Computed values

In2S3 [R-3c], (0001) surface, 5.8 Å film by PET-MAD-S 1.6+D3(BJ) (machine-learned potential) -> surface energy 0.49 J/m²
MnP-type NiGe (001), 8.8 Å film by GGA-PBE -> surface energy 1.36 J/m²
chalcopyrite AgGaS2 [I-42d], (110) surface, 7.9 Å film by PBE+rVV10L (remark: doubtful: it includes the strain energy of another functional's geometry) -> surface energy 0.46 J/m²
rhombohedral CoRu (112̄0) [R3̄m], 7.7 Å film by LDA (remark: doubtful: it includes the strain energy of another functional's geometry) -> surface energy 3.43 J/m²